Calculated properties

Within HSE06 hybrid DFT, Pd5Pt (P4/mmm) (in the unit cell of Pd5Ni) is found to have a minimum optical phonon frequency ω_min at the Γ point (imaginary modes negative) of 64.98 1/cm. YInS2 (R-3m) was studied in DFT (PBEsol), where its elastic tensor component C13 equals 30.66 GPa, its elastic tensor component C33 equals 92.90 GPa, its elastic tensor component C44 equals 26.61 GPa, its Poisson's ratio (Voigt–Reuss–Hill average) equals 0.260, its aggregate compressional wave velocity V_P equals 4.320 km s⁻¹ and its transverse sound velocity v_t of the polycrystalline aggregate equals 2.461 km s⁻¹. Within DFT (PBEsol), SrAu2Al2 (I4/mmm) is found to have an electrical resistivity at 300 K of 15.9 μΩ cm. Within PBEsol+D3(BJ), Zn7Se4S2Te (Cm) is found to have a calculated electronic band gap of 0.94 eV. Within HSE06 hybrid DFT, SrCd3O4 (Pm-3m) is found to have a calculated direct gap E_g,dir of 1.685 eV. Mg2Ga2PN (Imma) was studied in DFT-LDA, where its formation energy from the elements equals -0.33 eV/atom. Within HSE06 hybrid DFT, VGe2 (P6222) (on the lattice of TiGe2) (remark: doubtful) is found to have a net magnetic moment μ of 0.33 μB/atom. Within MACE-MPA-0 (machine-learned potential), Zr3Nb2WN6 (P3m1) is found to have a minimum optical phonon frequency ω_min at the Γ point (imaginary modes negative) of 64.23 1/cm. HfS3 (P21/m) was studied in r2SCAN+D3(BJ), where its average volume per atom equals 20.4 Å³/atom. Ca2MgSe3 (Cc) was studied in r2SCANh, where its calculated electronic band gap equals 4.01 eV. AgAu5In2 (I4/mmm) was studied in DFT (PBEsol), where its density of states within about 0.2 eV of the Fermi energy equals 0.308 states/eV per atom. Within r2SCAN+D4, K3AgCl4 (Cmmm) (remark: doubtful) is found to have a directional harmonic mean hole mass ⟨1/m_h*⟩⁻¹ of 4.500 m_0. CoB (Pnma) (+3% shear deformation between [001] and [010]) was studied in DFT (PBEsol), where its minimum optical phonon frequency ω_min at the Γ point (imaginary modes negative) equals 203.2 1/cm. Within EV93, Te2Se (R3m) ((0001) biaxial strain, ε = -2%) is found to have a calculated electronic band gap of 0.68 eV. Within PET-MAD-S 1.6 (machine-learned potential), LiZn2AlO4 (I-42m) is found to have a minimum optical phonon frequency ω_min at the Γ point (imaginary modes negative) of 163.4 1/cm, an orientation-averaged phonon thermal conductivity at room temperature of 25.12 W m-1 K-1, a κ_lat ⊥ c at room temperature of 25.29 W m-1 K-1, a κ_ph ∥ c at room temperature of 24.78 W m-1 K-1 and an average lattice thermal conductivity of the isotopically pure crystal at room temperature of 27.52 W m-1 K-1. LaHf2Ga2 (I4/mmm) was studied in DFT (PBEsol), where its density of states within about 0.2 eV of the Fermi energy equals 1.135 states/eV per atom.